{"compound": "KCaYBr6", "space_group": "P-31c", "method": "r²SCAN+rVV10", "ab-plane hole mass [m_e]": 15, "m_h* (∥ c) [m_e]": 1.3}
{"compound": "Cl6 Ga1 Na1 Th1", "space_group": "P42nm, No. 102", "method": "r²SCAN+rVV10", "ab-plane hole mass [m_e]": 1.9}
{"compound": "Br8 Cr1 Ge2 Tl1", "space_group": "P-3, No. 147", "method": "r²SCAN+U+rVV10", "ab-plane hole mass [m_e]": 2.0, "m_h* (∥ c) [m_e]": 8.5}
{"compound": "KNpSnBr6", "space_group": "P-31c", "method": "r²SCAN+rVV10", "m_h* (∥ c) [m_e]": 50}
{"compound": "Ag1 Au1 O4 Pd1", "space_group": "Imma, No. 74", "method": "r²SCAN", "hole effective mass along the b axis [m_e]": 1.5, "effective mass of holes in the a direction [m_e]": 2.0, "m_h* (∥ c) [m_e]": 3.5}
{"compound": "Ba2 F6 O1 Sn1", "space_group": "Cc, No. 9", "method": "r²SCAN", "hole effective mass at 6° from the c axis [m_e]": 4.0, "effective hole mass along a direction tilted 6° from the normal to the b–c plane [m_e]": 12, "hole effective mass along the b axis [m_e]": 14}
{"compound": "Sc2PuCl6", "space_group": "C2/m", "method": "r²SCAN+rVV10", "effective mass of holes in the a direction [m_e]": 1.7, "hole effective mass along the b axis [m_e]": 2.6}
{"compound": "FeF2·2H2O", "space_group": "C2/m, No. 12", "method": "r²SCAN+U+rVV10", "m_h* (∥ c) [m_e]": 6.8}
{"compound": "Cl1 La1 O4 S1", "space_group": "P21/c, No. 14", "method": "r²SCAN", "effective mass of holes in the a direction [m_e]": 1.1, "hole effective mass perpendicular to the ab plane [m_e]": 9.3, "hole effective mass along the b axis [m_e]": 11}
{"compound": "Li2 S3 Sn1", "space_group": "C2/c, No. 15", "method": "r²SCAN", "effective mass of holes in the a direction [m_e]": 0.75, "hole effective mass along the b axis [m_e]": 0.81, "hole effective mass perpendicular to the ab plane [m_e]": 1.8}
{"compound": "F6 O1 Pb2 V1", "space_group": "C2/c, No. 15", "method": "r²SCAN+U", "effective hole mass along a direction tilted 9° from the normal to the b–c plane [m_e]": 8.9, "hole effective mass at 9° from the c axis [m_e]": 24}
{"compound": "I6 Li1 Sc2", "space_group": "P-1, No. 2", "method": "r²SCAN+rVV10", "hole mass m_h at 7° off the b-axis [m_e]": 4.9, "m_h at 10° to [100] [m_e]": 42}